Computed values

| Formula | Case | Method | Remark | BE(Cu 2p3/2) relative to the Fermi edge with single-line experimental calibration [eV] | ΔBE(Cu 2p3/2) vs. the substrate peak [eV] |
|---|---|---|---|---|---|
| bare Cu(100) | surface Cu atom (bonded to 8 Cu, and to C of the adsorbate; level with the adsorbate-free surface's top heavy atom; one of 4 alike) beside reacted W(CO)6 (split into C5O5W (on Cu) and CO (on Cu)), coverage 0.99 per nm² | PBEsol ΔSCF on r2SCAN+rVV10 geometries | its lab check passed, but had no case like this; other products may be lower | 932.89 | 0.08 |